Calculated properties

| Compound | Symmetry | System | Method | Remark | Result |
|---|---|---|---|---|---|
| Mg₆FePd₅In₂ | P1, triclinic | two dopants in close proximity | DFT-PBEsol | - | DOS near E_F (about ±0.4 eV) 0.425 states/eV per atom; spin polarisation in the vicinity of the Fermi level -15.45 %; cell spin magnetic moment 3.561 μ_B; largest on-site spin moment 2.085 μ_B; pair interaction energy E_int (negative values indicate attraction) -0.243 eV |
| CaIr2Ge2 | I4/mmm | Pt substituting for Ir, 1 in 10 | DFT (LDA) | - | DOS near E_F (about ±0.4 eV) 0.309 states/eV per atom |
| Bi₃SeS₃ | P2₁/m, monoclinic | N_Se, site fraction 1/4 | r2SCAN+D3(BJ) | - | DOS near E_F (about ±0.4 eV) 0.160 states/eV per atom |
| Ti₃NbCo₈ | Cm, monoclinic | - | DFT-PBEsol | doubtful: it relaxed to a cell whose proportions differ from the given one's by over 8% | DOS near E_F (about ±0.4 eV) 1.414 states/eV per atom |
| PtAgCu₆ | P4/mmm, tetragonal | neutral V_Ag, 32-atom simulation cell | r2SCAN+SOC | - | DOS near E_F (about ±0.4 eV) 0.314 states/eV per atom |
| Ba₄Au₃Zn | Pmm2, orthorhombic | - | DFT-PBEsol | - | DOS near E_F (about ±0.4 eV) 0.743 states/eV per atom |
| Hf2Mn3Ga | R-3m | neutral Hf-on-Mn antisite, 24-atom cell | DFT-PBEsol | - | DOS near E_F (about ±0.4 eV) 0.959 states/eV per atom |
| TiCo₂Ni₃Al₄ | P4mm, tetragonal | Zn_Al (site 2 of 4), doped with 5% zinc | vdW-DF2 | - | DOS near E_F (about ±0.4 eV) 0.651 states/eV per atom; spin polarisation in the vicinity of the Fermi level 3.64 %; cell spin magnetic moment 2.015 μ_B; largest on-site spin moment 0.263 μ_B |
| SnTe₃ | P4/mmm, tetragonal | - | r2SCAN+SOC | - | DOS near E_F (about ±0.4 eV) 0.454 states/eV per atom |
| Sr₂CuO₂ClI | I4mm, tetragonal | - | MGGAC | - | DOS near E_F (about ±0.4 eV) 0.130 states/eV per atom |
| Mn₃Co₂Pt₃Ni₄ | P4mm, tetragonal | Ag_Ni (next to 4 Mn, 4 Ni and 4 Pt), doped with 25% silver | vdW-DF | - | DOS near E_F (about ±0.4 eV) 1.027 states/eV per atom; spin polarisation in the vicinity of the Fermi level -19.23 %; cell spin magnetic moment 16.19 μ_B; largest on-site spin moment 3.754 μ_B |
| SrAgO2 | P4/mmm | - | DFT-HSE06 | - | DOS near E_F (about ±0.4 eV) 0.118 states/eV per atom |